We ran r²SCAN on SrMg5Bi4 (P-3m1, No. 164) and found that its directionally averaged hole effective mass (harmonic mean) is 0.114 mₑ.